Task: estimate the HSE12s result for orthorhombic Ag₂SiTe₃(0 1 0) surface (space group Cmc2₁, orthorhombic) (3.8 Å film).
Answer: calculated band gap 2.0 eV

Task: estimate the r2SCAN+rVV10 result for a Ni atom occupying a Fe lattice site in rhombohedral iron telluride (Fe₃Te₈) (space group R3̄, rhombohedral) (1 in 9) (remark: doubtful).
Answer: DOS spin polarization near E_F 12.62 %

Task: estimate the vdW-DF-C09 result for orthorhombic CN₅Ta₆ (space group Amm2, orthorhombic) (remark: doubtful: it includes the strain energy of another functional's geometry).
Answer: TaN–TaC mixing energy (P6̄2m endmembers as reference) -51.59 meV atom⁻¹

Q: What does BEEF-vdW give for a neutral interstitial Cu atom in trigonal zirconium titanium sulfide (Zr₂TiS₆) (space group P3̄m1, trigonal) (36-atom cell, from the pure elements) (remark: doubtful: it includes the strain energy of another functional's geometry)?
A: The formation energy E_f is 0.2 eV.

Task: estimate the MACE-MPA-0 (machine-learned potential) result for Sc2Hf2Zr (space group R-3m).
Answer: c44 27.41 GPa, Poisson's ratio (Voigt–Reuss–Hill average) 0.265, longitudinal wave velocity of the polycrystalline aggregate 3.704 km s⁻¹, transverse sound velocity v_t of the polycrystalline aggregate 2.095 km s⁻¹ and elastic-constant Debye temperature T_D 243.1 K

Task: estimate the LDA result for rhombohedral C₂SiW(112̄0) surface (space group R3m, rhombohedral) (7.7 Å film).
Answer: electronic density of states near the Fermi level (within about 0.2 eV) 0.401 states/eV per atom

Q: What does r2SCAN+SOC give for triclinic gold indium telluride (AuInTe₄) (space group P1̄, triclinic)?
A: The electronic density of states near the Fermi level (within about 0.4 eV) is 0.384 states/eV per atom.

Q: What does vdW-DF-C09 give for triclinic Al₂Ga₂NP₃ (space group P1, triclinic)?
A: The calculated largest eigenvalue gap in the neighborhood of the Fermi level is 0.318 eV and the calculated electronic gap between occupied and empty levels is 0.318 eV.

Task: estimate the TM result for orthorhombic intermetallic CaRhBi (space group Pnma, orthorhombic) (remark: doubtful: it includes the strain energy of another functional's geometry).
Answer: formation energy from the elements -0.6 eV atom⁻¹

Q: What does PBEsol give for Hf4NO (space group P21/c)?
A: The elastic-constant Debye temperature T_D is 389.9 K.

Task: estimate the r2SCAN+rVV10 result for a Pd atom occupying a Co lattice site (11-fold site) in rhombohedral cobalt zinc germanide (Co₃Zn₂Ge₂) (space group R3̄m, rhombohedral) (1 in 12).
Answer: substitution energy E_sub -0.6 eV

Task: estimate the WC result for hexagonal scandium palladium aluminum silicide (Sc₃PdAl₃Si₂) (space group P6̄2m, hexagonal) (remark: doubtful: it includes the strain energy of another functional's geometry).
Answer: formation energy from the elements -0.8 eV atom⁻¹